- aqueous SiH-CH2 at a corner of the cage Si4(CH2)6, whose other corners bear H, before any attack on the bond shown by the dash: ωB97M-V/SMD//B3LYP-D4 Si-C WBO (bond to leaving group) 0.84, intrinsic atomic orbital partial charge on the central silicon atom 1.21 e, leaving-carbon IAO charge -1.08 e, HOMO energy level (E$_{HOMO}$) -9.681 eV, E(LUMO) (may correspond to a diffuse state) 0.779 eV
- the first transition state in the aqueous cleavage of the Si-C bond of Si(OH)2F-CH2SiH3 (a cluster model of SiC or SiCO) by water (helped by NH3), 3 further explicit waters, etchant at 1 mol/L, associative path; at this point: Si-O forms and H transfer: ωB97M-V/SMD//B3LYP-D4 Si-C WBO (bond to leaving group) 0.76, intrinsic atomic orbital partial charge on the central silicon atom 1.83 e, leaving-carbon IAO charge -1.12 e, WBI of the forming Si–O bond 0.29